Calculated properties

Crystal	Symmetry	System	Theory	Remark	Result
In$_2$Ga$_2$S$_3$Se	Cm	under biaxial strain of +3% in the (100) plane, other dimensions fixed	rVV10	without LO-TO splitting	top zone-centre optical mode 292 cm⁻¹
BaNaMg$_2$In$_2$	P$\bar{3}$m1	-	DFT-r2SCAN	-	mean atomic volume 30.7 Å^3/atom